First-principles data

Q: What does r2SCAN meta-GGA give for hexagonal RaNiO3 (P63/mmc)?
A: The formation enthalpy is -1.90 eV atom⁻¹.

Task: estimate the AFQMC on cohesion (against r²SCAN) result for β-silicon carbide.
Answer: cohesive energy correction ΔE_coh from AFQMC 0.03 eV atom⁻¹

Q: What does r²SCAN+rVV10 give for MgMnCrSe3 (Cm)?
A: The theoretical bandgap is 0.00 eV.

As measured, AcF3 (LaF3 type, P-3c1) has a density of 7.88 g/cm³ (X-ray diffraction).
Task: estimate the r2SCAN meta-GGA result for hexagonal actinium fluoride (P63/mmc).
Answer: mass per unit volume 7.78 g/cm³, E_hull (compound itself excluded from the hull) 12 meV atom⁻¹ and cohesive energy 6.11 eV atom⁻¹

Task: estimate the HSE06 hybrid DFT result for hexagonal Li2CuP (P63/mmc).
Answer: theoretical bandgap 0.00 eV

Task: estimate the r2SCAN meta-GGA result for orthorhombic Ca2C (Pnma).
Answer: mass per unit volume 2.68 g/cm³, E_hull (compound itself excluded from the hull) 425 meV atom⁻¹ and cohesive energy 3.66 eV atom⁻¹

Q: What does r²SCAN+U give for VReO4 (I41md)?
A: The average volume per atom is 10.7 Å³/atom.

Q: What does r²SCAN+U give for orthorhombic yttrium borate (Pnma)?
A: The mass per unit volume is 4.09 g/cm³.